DFT results

- monoclinic hafnia, sulfur dopant on an oxygen site paired with a hafnium-site vacancy, charge -1, spin 1/2, on the O site with 3 Hf at a mean 2.08 Å, about C1 symmetry, nucleus: O with 3 Hf at 2.03 to 2.18 Å, 5.01 Å from the atom with the most spin: r²SCAN on HSE06 geometries (remark: this charge is never the stable one; in a test radical the isotropic part was over 25% off the all-electron value) a<sub>iso</sub>(¹⁷O) -3.44 MHz, A<sub>dip</sub>(¹⁷O) (A∥ = A<sub>iso</sub> + 2A_dip) -1.87 MHz